Calculated properties

Within RPBE//r2SCAN+rVV10, the removal of one surface atom as SiBr4(g) on initially clean Si(100)-p(2×2) with buckled dimers after adsorption of 5.1 Br atoms per nm² (1.18 nm² surface cell) (remark: not checked against measurements; an upper bound) is found to have a ΔE_rem (minimum over sites found, any ligands supplied by the surface) of 4.62 eV.

the homogeneous gas reaction in which MoF6 and Al(CH3)2Cl swap ligands to yield MoClF5 and Al(CH3)2F was studied in ωB97X-D3(BJ), where its TS entropy at 298 K and 1 bar relative to separated reactants (singlet pathway, step 1 of 2) equals -159.7 J/(mol K) and its zero-point energy contribution to the transition-state enthalpy relative to the separated reactants (singlet pathway, step 1 of 2) equals 3.9 kJ/mol.